Simulation summary

DFT (r2SCAN) gives HfSbTe [No. 129] a density of 9.42 g/cm3, a decomposition energy (negative if stable) of 210 meV/atom, a cohesive energy Ec of 4.25 eV atom⁻¹ and an electronic DOS g(EF) of 0.43 per eV per atom.
DFT (r2SCAN) gives barium hydride chloride (BaHCl) [No. 129] a density of 4.12 g/cm3, a decomposition energy (negative if stable) of -42 meV/atom and a cohesive energy Ec of 3.75 eV atom⁻¹. In the lab, BaHCl (P4/nmm) shows a density of 4.08 g/cm³ (PbClF type, 298 K).
r2SCAN+rVV10 predicts that CsPbF3 [P4mm] has a density of 6.03 g/cm3 and a cohesive energy Ec of 4.04 eV atom⁻¹. In the lab, CsPbF3 (Pm-3m) shows a density of 6 g/cm³.
DFT (r2SCAN) gives SrNiPbSn [Cmcm] a density of 7.74 g/cm3, a decomposition energy (negative if stable) of 30 meV/atom, a cohesive energy Ec of 3.58 eV atom⁻¹ and an electronic DOS g(EF) of 0.50 per eV per atom.
DFT (r2SCAN) predicts that Ba2Cu3Ag [No. 187] has a density of 5.39 g/cm3, a cohesive energy Ec of 3.10 eV atom⁻¹ and an electronic DOS g(EF) of 0.466 per eV per atom.
DFT (r2SCAN) gives Na2NbWO5N [No. 7] a density of 5.87 g/cm3, a decomposition energy (negative if stable) of 25 meV/atom and a cohesive energy Ec of 5.78 eV atom⁻¹.
DFT (r2SCAN) predicts that Cs2Li3MgAs2 [No. 156] has a density of 2.94 g/cm3 and an electronic DOS g(EF) of 0.334 per eV per atom.
DFT (r2SCAN) predicts that TmTl7 [Fm-3m] has a density of 11.93 g/cm3, a decomposition energy (negative if stable) of 29 meV/atom and an electronic DOS g(EF) of 0.60 per eV per atom.
DFT (r2SCAN) gives LaCo2NiB2 [No. 65] a density of 8.09 g/cm3, a cohesive energy Ec of 5.38 eV atom⁻¹ and an electronic DOS g(EF) of 0.269 per eV per atom.
DFT (r2SCAN) gives LaZnPO [No. 129] a density of 5.75 g/cm3, a decomposition energy (negative if stable) of -115 meV/atom and a cohesive energy Ec of 5.00 eV atom⁻¹.
DFT (PBEsol) gives ScSn3 [No. 63] a density of 6.95 g/cm3 and an electronic DOS g(EF) of 0.38 per eV per atom.
r2SCAN+rVV10 gives Sr2HgAs2 [No. 59] a density of 6.16 g/cm3, a decomposition energy (negative if stable) of 14 meV/atom and a cohesive energy Ec of 3.21 eV atom⁻¹.
DFT (r2SCAN) predicts that Be4SiC3 [No. 166] has a density of 2.95 g/cm3 and a cohesive energy Ec of 5.38 eV atom⁻¹.
DFT (r2SCAN) gives TiTc2Si [Fm-3m] a density of 8.22 g/cm3, a decomposition energy (negative if stable) of 110 meV/atom, a cohesive energy Ec of 6.06 eV atom⁻¹ and an electronic DOS g(EF) of 0.95 per eV per atom.
r2SCAN+rVV10 predicts that InSnSe [No. 166] has a density of 5.48 g/cm3, a decomposition energy (negative if stable) of 85 meV/atom, a cohesive energy Ec of 3.30 eV atom⁻¹ and an electronic DOS g(EF) of 0.07 per eV per atom.
DFT (PBE) predicts that Pt3GeSi5 [No. 44] has a density of 8.79 g/cm3, a decomposition energy (negative if stable) of 42 meV/atom, a cohesive energy Ec of 5.20 eV atom⁻¹ and an electronic DOS g(EF) of 0.33 per eV per atom.